DFT-r2SCAN predicts that interstitial O in hexagonal La2O3 (P-3m1) (net spin 0 μB at charge 0 and 1 μB at charge -1, in a metastable form at charge 0) (remark: one charge is never the lowest (negative U); one vibration describes it poorly; the host also self-traps holes; from an extrapolated curve; such barriers missed their lab check, and real ones can be far lower) has a Marcus barrier for hole capture in charge state -1 of 0.24 eV.

DFT-r2SCAN predicts that the 108 O atoms in amorphous indium gallium oxide with an atomic In:Ga ratio of 1:2 (melt-quench model no. 4, without defects) (remark: not checked against measurements; a learned potential made the glass) has an atom-to-atom spread (1σ) of the initial-state O 1s shift of 0.37 eV, a lowest O 1s core-electron binding energy (CEBE) shift from the site average in the initial-state picture of -0.96 eV and a maximum initial-state O 1s binding-energy shift relative to the mean over these atoms of 0.87 eV.

r2SCAN on r2SCAN+rVV10 geometries predicts that an unsupported (011) thin film of polar orthorhombic HfO2 (space group Pmn21) with a thickness of 5 metal-atom layers (indexed on a 3.4 × 5.1 × 3.8 Å cell, 1 HF adsorbed on each face per 43 Å² cell, faces labelled by the as-cut polarization) (remark: not checked against measurements; the film left that phase as it relaxed, and what it became depends on the search) has a surface excess energy per unit area relative to the parent crystal and gaseous HF at 0 K, averaged over both sides of 0.103 J/m^2 and an energy with respect to the bulk monoclinic (P21/c) phase and isolated HF at 0 K of 153.0 meV per cation.

DD-r2SCAN + one-dimensional multiphonon theory with HSE06 coupling predicts that N on O's site in rutile GeO2 (P42/mnm) (net spin 1 μB at charge +4 and 0 μB at charge +3, in a metastable form at charge +3) (remark: it has rearranged away from the named sites; the same atoms are lower as another defect; one charge is never the lowest (negative U); the repulsion is overstated; such values missed their lab check badly, and real capture can be far faster) has a direct nonradiative multiphonon hole capture cross section at T = 300 K, initial charge state +3 of 4.2e-22 cm².

DFT-r2SCAN gives a Si dangling bond (backed by three O) near the interface of SiO2 on Si(001) under 1.5% biaxial compression (3.6 Å into the amorphous SiO2 from interface 2, total charge 0, reaction: Si• + H2 → Si-H + H) (remark: one path at one site in one model; the same calculation in HSE06 missed its lab check) a forward barrier height of 0.46 eV, a reverse barrier of 0.07 eV and an EFS − EIS of 0.38 eV.

r2SCAN+rVV10 gives a surface Si atom (bonded to 4 Si, and to Cu of the adsorbate; 1.1 Å below the adsorbate-free surface's top heavy atom) beside the adsorbed product of the step Si-H* + Cu(acac)2 → Si-Cu(acac)* + Hacac on (2×1)-reconstructed Si(100) surface with each dimer atom capped by one H (surface coverage 0.85 nm⁻²) (remark: the product may have lower forms) a smallest bond length d(Si–Si) of 2.36 Å, a maximum Si–Si bond length of 2.42 Å and a silicon–copper bond distance to the adsorbate of 2.47 Å.

DFT-r2SCAN predicts that an O atom (bonded to 2 Ga and 1 Zn; 2.91 Å from the defect) at an O vacancy holding one H (charge -1; as H on metal; the missing O was bonded to 2 In and 2 Zn; nearest metals Zn at 1.7 Å, In at 1.8 Å, Zn at 2.0 Å, In at 2.4 Å and In at 3.5 Å) in amorphous In-Ga-Zn-O (In:Ga:Zn = 2:1:3) (remark: not checked against measurements; a learned potential made the glass; it may ionize in a larger cell; metals trap two of the electrons, and in HSE06 such forms are almost never as stable as charge +1; without the cell's charged background, about 0.2 eV higher per unit of positive charge; with the core hole its sign may differ) has an initial-state O 1s binding energy relative to the average for oxygen in the defect-free film of 0.09 eV and an initial-state O 1s core-level binding energy shift relative to the same atom in the defect-free structure of 0.03 eV.

rev-vdW-DF2//r2SCAN+rVV10 predicts that the reaction N-AlCl2* + NH3 + NH3 → N-AlCl(NH2)* + NH3·HCl (co-reactant's ligand exchange; following N-H* + AlCl3 → N-AlCl2* + HCl; the grafted Al is bonded to one N and two NH2 of the surface) on NH2/NH-terminated β-Si3N4(0001) (6.0 NH2 nm⁻², 6.0 NH nm⁻²) (surface supercell of 1.50 nm²) (remark: not checked against measurements; other bonds change too) has a ΔE_rxn from the separated reactants to the adsorbed products, prior to desorption of -0.54 eV.